According to ωB97X-D3(BJ), gaseous Hf(allyl)(NMe2)3⁻ (doublet, anion of: (allyl)tris(dimethylamido)hafnium) has a net Hirshfeld spin per N(CH3)2 fragment of 0.03.